NH₂/NH-terminated amorphous Si₃N₄ (4.3 NH₂/nm², 4.3 NH/nm²), reaction Mo(CO)6 → MoC6O6(NH2)* (in which the surface's Si-N bond parts, with what it took from the surface in brackets) at a full inhibitor layer of HCOOH (bound by HCOOH + NH2* → CHO2* + NH3; 4.3 per nm²), 1.16 nm² cell by optB88-vdW//r2SCAN+rVV10 (remark: not checked against measurements; its edge-sharing tetrahedra may be unusually reactive; one patch of a glass that a learned potential made; the slab has a lower form) => ETS relative to the separated reactants 0.75 eV, reaction barrier from the adsorbed state 1.46 eV, transition-state energy difference between the inhibited and uninhibited surfaces (inhibited − uninhibited, each at its best site) -0.15 eV, reaction energy with the products still adsorbed, referenced to the separated reactants -0.75 eV
methylated amorphous SiO2 (a model of SiOCH), with 2.8 Si-CH3 and 1.4 OH per nm², reaction O-H* + Ta(NMe2)5 → O-Ta(NMe2)4* + HNMe2 (Ta(NMe2)5 = pentakis(dimethylamido)tantalum) at a full inhibitor layer of (dimethylamino)trimethylsilane (bound by SiMe3(NMe2) + H* → SiC3H9* + C2H7N; 0.7 per nm²), 1.45 nm² cell by optB88-vdW//r2SCAN+rVV10 (remark: not checked against measurements; one patch of a glass that a learned potential made; the slab may have a lower form) => ETS relative to the separated reactants -0.21 eV, reaction barrier from the adsorbed state 0.90 eV, transition-state energy difference between the inhibited and uninhibited surfaces (inhibited − uninhibited, each at its best site) 0.95 eV, reaction energy with the products still adsorbed, referenced to the separated reactants -1.34 eV, ΔE, separated reactants → separated products -0.85 eV